ScZrTe4 (space group P2/m) / r²SCAN / ΔE_f: -1.08 eV/atom
Sr16Ti16O47S (space group Fmm2) / r²SCAN / ΔE_f: -3.40 eV/atom
RaHgTe2 (space group I4/mcm) / r2SCAN+rVV10 / ΔE_f: -1.07 eV/atom
HfCu4Al8 (space group I4/mmm) / r²SCAN / ΔE_f: -0.25 eV/atom
Th2Ir2Pt4Ga (space group R-3m) / r²SCAN / ΔE_f: -0.90 eV/atom
YNb3O6 (space group P-1) / r²SCAN / ΔE_f: -2.82 eV/atom
LiMgSn2Ta3WO16 (space group Cmm2) / r²SCAN / ΔE_f: -2.64 eV/atom
LaMg2Ru (space group Cmcm) / r²SCAN / ΔE_f: -0.19 eV/atom
Cs2Pb2O3 (space group Pnma) / HSE / ΔE_f: -1.19 eV/atom
WAl3 (space group C2/m) / r²SCAN / ΔE_f: -0.16 eV/atom
LiHf3NiPd2AlSn2 (space group Imm2) / r2SCANh / ΔE_f: -0.73 eV/atom
Ta3AsS6 (space group P6322) / r2SCAN+rVV10 / ΔE_f: -1.00 eV/atom